Calculations on the reaction [C4H4N]* + HfCl4 → Cl* + [C4H4N]HfCl3 at a full inhibitor layer of pyrrole (bound by pyrrole + OH* → C4H4N* + H2O; 3.3 per nm²) on amorphous HfO₂ surface with an OH density of 6.7 nm⁻² (1.19 nm² surface unit cell) with r²SCAN+rVV10 (remark: not checked against measurements; from a constrained structure, not a true saddle; one patch of a glass that a learned potential made; the products lie above the transition state) yield a transition-state energy (relative to the separated reactants) of -0.48 eV.

Calculations on the reaction Al-O + NH3 → Al-NH2 + H-O of one molecule with one Al-O bond in amorphous phase of HfAl₂O₅ (mean value for 3 representative bonds) with r²SCAN+rVV10 (remark: barely checked against measurements; a learned potential made the glass; probably about 0.2 eV too low, to judge by coupled cluster on molecules; the search is unsure in glasses with a metal; at some sites the attacked bond doesn't fully break; at some sites a higher saddle may lie on the way) yield a transition-state energy (relative to the free gas and the empty glass) of 2.68 eV.

Calculations on the reaction Ru(dmbd)(CO)3 → Ru(dmbd)(CO)2* + CO (Ru(dmbd)(CO)3 = tricarbonyl(2,3-dimethylbutadiene)ruthenium) at a full inhibitor layer of (dimethylamino)trimethylsilane (bound by SiMe3(NMe2) + H* → SiC3H9* + C2H7N; 2.8 per nm²), less one molecule per cell, on amorphous SiO₂ surface with an OH density of 4.1 nm⁻² (1.45 nm² surface unit cell) with ωB97M-V//r²SCAN+rVV10 (remark: not checked against measurements; from a constrained structure, not a true saddle; one patch of a glass that a learned potential made; the constraint may raise the top; the slab has a lower form; the true top may be higher) yield a transition-state energy (relative to the separated reactants) of 1.92 eV and an activation barrier (from the adsorbed state) of 2.64 eV.

With r²SCAN+rVV10, we obtain for the reaction APTES → SiC9H23NO3* (in which the surface's N-Si bond parts; APTES = (3-aminopropyl)triethoxysilane) on amorphous Si3N4 with 4.3 NH2 and 4.3 NH per nm² (1.16 nm² cell) (remark: this method missed its lab check on barriers; its edge-sharing tetrahedra may be unusually reactive; one patch of a glass that a learned potential made; the slab has a lower form) a transition-state energy (relative to the separated reactants) of 0.12 eV.